Simulation summary

At the RPBE ΔSCF on r2SCAN+rVV10 geometries level, a Pt atom (bonded to 8 C) of intact adsorbed Pt(MeCp)Me3 on Ir(111)-(2×2) with 0.25 ML of O in fcc sites (areal coverage of 0.98 per square nanometer) (remark: not checked against measurements; less sure for a transition metal in a compound) shows a core-level Pt 4f7/2 binding-energy shift (relative to Pt bonded to 8 C in gaseous Pt(MeCp)Me3, after adding the adsorbate-free surface's work function) of -0.04 eV. According to transition-state theory on rev-vdW-DF2//r2SCAN+rVV10, the reaction HfCp(NMe2)3 → C11H22HfN3* + H* (by C-H scission; HfCp(NMe2)3 = (cyclopentadienyl)tris(dimethylamido)hafnium) at a full inhibitor layer of iodoethane (bound by EtI → C2H5* + I*; 2.7 per nm²), less one molecule per cell, on clean Cu(111) (1.48 nm² supercell, gas pressure 10 Pa) (remark: not checked against measurements; a product has no bond to the surface, and might desorb; assumes that the H is carried off; with estimated vibrations) has a log10 of the net rate per site in s⁻¹, ignoring competing reactions (150 °C) of 1.2, a log10 of the net rate per site in s⁻¹, ignoring competing reactions (250 °C) of 0.5 and a log10 of the net rate per site in s⁻¹, ignoring competing reactions (350 °C) of 0.0. According to B2GP-PLYP-D3(BJ)//ωB97X-D3(BJ), the gas-phase ion-pair formation e⁻ + ZnEt(NMe2) → Zn(NMe2)⁻ + C2H5⁺ + e⁻ (remark: not checked against measurements) has a thermochemical threshold energy at 0 K of 9.65 eV. According to ωB97X-D3(BJ), the gas-phase reaction HfCpCl3 + SiH(NH2)3 → HfHCpCl2 + SiCl(NH2)3 (second reactant: a molecular model of a hydride on nitride; surface modeled: silicon nitride) has a reaction entropy at 298 K and 1 bar of -4.0 J/(mol K) and a zero-point contribution to the reaction enthalpy of -3.5 kJ/mol. At the r2SCAN+rVV10 level, the reaction [S]* + AlCl3 → Cl* + [S]AlCl2* at a full inhibitor layer of butanethiol (bound by BuSH → C4H9* + S* + ½ H2; 2.7 per nm²) on clean W(110) (slab cell with a surface area of 1.48 nm²) (remark: not checked against measurements) shows a reaction energy (from the separated reactants to the adsorbed products) of -0.78 eV and a reaction energy (from the separated reactants to the separated products) of 4.02 eV. According to DD-RSH-CAM, Pt_Sn in tetragonal SnO (remark: a further charge may be stable; this method missed its lab check) has an only stable charge of 0.00 e. According to PBEsol ΔSCF on r2SCAN+rVV10 geometries, a C atom (bonded to H and 2 N; C-N 1.34 Å) of intact adsorbed 1,2,4-triazole on Ru(0001), with a quarter layer of O in hcp hollows (2×2) (coverage 0.99 per nm²) (remark: not checked against measurements) has a core-level C 1s binding-energy shift (relative to C bonded to H and 2 N in gaseous triazole, 1.32 and 1.36 Å from its heavy neighbours, after adding the adsorbate-free surface's work function) of -1.33 eV. According to r2SCAN+rVV10, polar orthorhombic (Pca21) Hf0.5Zr0.5O2 with Ce on 25% of the cation sites (stress-free, one quasi-random Hf12Zr12Ce8O64 cell, uniform polarization reversal through the tetragonal structure) (remark: not checked against measurements) has a switching barrier of 14.8 meV per formula unit, an energy of the reversed state relative to the start, with the dopants left in place of -2.3 meV per formula unit and a spontaneous polarization (half the charge switched along c) of 39.7 μC/cm². According to ωB97M-V//ωB97X-D3(BJ), the splitting of SnO(g) into atomic tin and atomic oxygen (remark: not checked against measurements; an atom's spin-orbit lowering may be too small) has a bond dissociation energy at 0 K of 5.24 eV. According to CCSD(T)//PBE0-D3(BJ), the gas-phase reaction SiH3(SMe) → SiH3 + SMe (remark: not checked against measurements) has a bond dissociation enthalpy at 298 K of 345.7 kJ/mol. According to ωB97M-V//ωB97X-D3(BJ), the gas-phase dissociation V(OiPr)⁺ → V⁺ + OiPr (remark: not checked against measurements; unsure, as CCSD(T) disagrees) has a dissociation energy at 0 K of 4.12 eV. According to HSE06-D3(BJ) on r2SCAN+rVV10 geometries, a single HF molecule on suspended graphene with one H-terminated nanopore (ten atoms of two adjacent rings missing, one H on each of 8 rim atoms) (remark: r2SCAN+rVV10 missed its lab check on the few such cases measured) has an adsorption energy (in its physisorption well, negative if bound) of -0.184 eV. According to transition-state theory on r2SCAN+rVV10, the reaction Si-O + H2O → Si-OH + H-O of one molecule with one Si-O bond in amorphous SiO2 of ordinary density, built by bond switching (at one 1.62 Å bond picked as typical, with the attacked Si bonded to 4 O, and the leaving O to 2 Si at an angle of 157° to the bond) (remark: not checked against measurements; the glass is a bond-switching model; may be several orders of magnitude too high; rough, as the saddle's unstable mode wasn't resolved; no tunnelling or back reaction) has a log10 of the rate constant in s⁻¹ (once the molecule is beside the bond, 25 °C) of -21.3 and a log10 of the rate per bond in s⁻¹ (in equilibrium with the gas at 1 bar, 25 °C) of -22.4. At the optB88-vdW//r2SCAN+rVV10 level, the reaction Mo(NtBu)2(NMe2)2 → Mo(NtBu)2(NMe2)* + NMe2* (Mo(NtBu)2(NMe2)2 = bis(tert-butylimido)bis(dimethylamido)molybdenum) at a full inhibitor layer of bis(dimethylamino)dimethylsilane (bound by SiMe2(NMe2)2 → SiC4H12N* + C2H6N*; 1.1 per nm²) on pristine (100) surface of TiN (slab cell with a surface area of 1.78 nm²) (remark: not checked against measurements; a product has no bond to the surface, and might desorb) shows a reaction energy (from the separated reactants to the adsorbed products) of -0.27 eV. According to CCSD(T)//ωB97X-D3(BJ), gas-phase dissociative attachment (e + TiCl(NH₂)₃ → NH₂⁻ + TiCl(NH₂)₂) (remark: not checked against measurements; some of this molecule's thresholds have a large triples correction) has a thermochemical threshold energy at 0 K of 3.01 eV. At the transition-state theory on ωB97M(2)//PBE0-D3(BJ) level, the gas-phase reaction SiH3(StBu) → SiH3(SH) + Me2C=CH2 (remark: not checked against measurements) shows a log10 of the high-pressure rate constant in s⁻¹ (200 °C) of -11.7, a log10 of the high-pressure rate constant in s⁻¹ (300 °C) of -7.2 and a log10 of the high-pressure rate constant in s⁻¹ (400 °C) of -4.0. According to RPBE, the (323) boundary between twin-related β-Sn grains (remark: not checked against measurements; a lower structure may exist; may depend on the cell's size; the boundary is a wide layer) has a work of separation of 0.44 J/m². At the ωB97M-V//PBE0-D3(BJ) level, the gas-phase reaction AsH2(OSiMe3) → AsH + SiMe3(OH) (remark: not checked against measurements; the products need a change of spin) shows an activation enthalpy at 298 K (one step) of 215.6 kJ/mol, a Gibbs energy of activation at 298 K and 1 bar (one step) of 216 kJ/mol, a Gibbs energy of activation at 500 K and 1 bar (one step) of 216 kJ/mol and a Gibbs energy of activation at 700 K and 1 bar (one step) of 216 kJ/mol. According to HSE06, Ta5Ge3B [P63/mcm] (r2SCAN structure) has a product ρλ of resistivity and mean free path (constant mean free path, along a) of 19.4 ×10⁻¹⁶ Ω m², a product ρλ of resistivity and mean free path (constant mean free path, along c) of 12.7 ×10⁻¹⁶ Ω m² and a product ρλ of resistivity and mean free path (constant mean free path, from the conductivity's mean over directions) of 16.5 ×10⁻¹⁶ Ω m². According to G0W0 from r2SCAN + r2SCAN relaxation energies, Au_Si in zincblende Ge₀.₅Si₀.₅ [F-43m, #216] (remark: spin-orbit coupling matters here, and is left out; less sure for a partly filled d or f shell; not converged with the cell's size; not checked against measurements) has a transition level above valence band (0/-1) of 0.72 eV. At the rev-vdW-DF2 level, the reaction Pt(CH3)3Cp(g) + 2 H2(g) → Pt(s) + CpH(g) + 3 CH4(g) (remark: this method missed its lab check, putting depositions too far uphill) shows an electronic reaction energy of -3.34 eV, a reaction free energy with each gas at 1 bar (200 °C) of -3.72 eV, a reaction free energy with each gas at 1 bar (300 °C) of -3.85 eV and a reaction free energy with each gas at 1 bar (400 °C) of -3.96 eV. According to transition-state theory on ωB97M-V//r2SCAN+rVV10, the reaction Mo(CO)6 → MoC6O6* (in which its C bonds to the surface's O) on hydroxylated monoclinic ZrO2(-111), with 4.5 bridging OH per nm² (1.33 nm² cell, gas at 10 Pa) (remark: r2SCAN+rVV10 missed its lab check on sticking probabilities; with estimated vibrations) has a log10 of the rate constant of the reaction from the adsorbed state in s⁻¹ (250 °C) of 2.8. According to r2SCAN + a Boltzmann-Landauer line model, a polycrystalline fcc Rh interconnect line with a 1 nm nonconducting liner (trench twice as deep as wide, 295 K, diffuse walls, grain length three times the conductor's width) (remark: not checked against measurements; some of the line model's inputs missed their lab checks; the functionals differ widely on the bulk resistivity) has a resistance per length (12 nm wide trench) of 351 Ω/μm. According to HSE06, Te_O in monoclinic HfO₂ (oxygen site having 4 hafnium neighbours, mean distance 2.20 Å, excess of spin-up over spin-down worth 0 μB at charge +6 and 1 μB at charge +5) (remark: it has rearranged away from the named sites; one charge is never the lowest (negative U); an unsure charge correction) has a mass-weighted displacement ΔQ between the charge states (+6/+5) of 6.73 amu^½ Å and a largest displacement of an atom between the charge states (+6/+5) of 1.00 Å.